Within DFT-r2SCAN, Cr$_2$Tl [I4/mmm, no. 139] (+1% strain applied along the [001] axis) is found to have an average DOS within approximately ±0.2 eV of the Fermi level of 0.781 states/eV per atom and an average band velocity magnitude at E$_F$ of 3.529 10⁵ m/s.
PdSn$_4$ [Ccce, no. 68] (constrained to the AuSn$_4$ lattice) was studied in PBE+rVV10L (remark: doubtful), where its average DOS within approximately ±0.2 eV of the Fermi level equals 0.457 states/eV per atom.
Within DFT (LDA), AuCuSn2 [P-3m1] (+3% biaxial strain in the (10-10) plane) is found to have an average DOS within approximately ±0.2 eV of the Fermi level of 0.338 states/eV per atom and an average band velocity magnitude at E$_F$ of 10.89 10⁵ m/s.
TiNiSi$_2$ [P4/mmm, no. 123] ((001) in-plane biaxial strain of -1.5%) was studied in DFT-PBE, where its average DOS within approximately ±0.2 eV of the Fermi level equals 0.505 states/eV per atom, its energy difference ΔE with respect to the unstrained lattice equals 4.964 meV/atom and its mean in-plane stress σ$_∥$ (positive = tensile) equals -4.176 GPa.
Within DFT (LDA), RuCoNiSi6 [Imm2] is found to have an average DOS within approximately ±0.2 eV of the Fermi level of 0.387 states/eV per atom.
AgBiGe$_2$P$_4$ [I$\bar{4}$, no. 82] was studied in PBEsol+D3(BJ), where its average DOS within approximately ±0.2 eV of the Fermi level equals 0.161 states/eV per atom.
Within DFT-PBE, ZrTiSi4 [F222] (+1.6% uniaxial strain along [010]) is found to have an average DOS within approximately ±0.2 eV of the Fermi level of 0.361 states/eV per atom, an energy difference ΔE with respect to the unstrained lattice of 2.907 meV/atom and a uniaxial stress (tension positive) of 4.005 GPa.
Within DFT (LDA), HfTe$_2$ (hafnium ditelluride) [P$\bar{3}$m1, no. 164] is found to have an average DOS within approximately ±0.2 eV of the Fermi level of 0.309 states/eV per atom and an average band velocity magnitude at E$_F$ of 5.598 10⁵ m/s.
Ru2Pt [P-3m1] was studied in LAK, where its average DOS within approximately ±0.2 eV of the Fermi level equals 0.994 states/eV per atom and its average band velocity magnitude at E$_F$ equals 5.470 10⁵ m/s.
K$_2$PbSiTe$_4$ [C2/m, no. 12] was studied in DFT-PBE, where its average DOS within approximately ±0.2 eV of the Fermi level equals 0.518 states/eV per atom.
Within DFT-PBEsol, Ti2TaAl3 [Pmmm] is found to have an average DOS within approximately ±0.2 eV of the Fermi level of 0.648 states/eV per atom.
MoVN2 [P4/mmm] (at 2.5 GPa) was studied in DFT-PBEsol, where its average DOS within approximately ±0.2 eV of the Fermi level equals 0.743 states/eV per atom.
MgAl$_2$ [Fd$\bar{3}$m, no. 227] ((001) in-plane biaxial strain of +1.5%) was studied in SCAN, where its average DOS within approximately ±0.2 eV of the Fermi level equals 0.336 states/eV per atom, its energy difference ΔE with respect to the unstrained lattice equals 2.435 meV/atom and its mean in-plane stress σ$_∥$ (positive = tensile) equals 1.450 GPa.
hexagonal NiSe [P63/mmc] (-2% biaxial strain in the (11-20) plane) was studied in DFT-PBE, where its average DOS within approximately ±0.2 eV of the Fermi level equals 0.599 states/eV per atom.
Within DFT-PBEsol, Hf$_2$ZrVN$_4$ [Cmmm, no. 65] is found to have an average DOS within approximately ±0.2 eV of the Fermi level of 0.388 states/eV per atom, a spin polarization around the Fermi energy of 6.30 % and a largest atomic spin magnetic moment of 0.885 Bohr magnetons.
Within r²SCAN+rVV10, TiMoS$_3$Se [P3m1, no. 156] (-1% strain applied along the [11$\bar{2}$0] axis) (remark: doubtful: the average over energy may be far from the value at the Fermi level itself, and can even change the other way) is found to have an average DOS within approximately ±0.2 eV of the Fermi level of 0.113 states/eV per atom.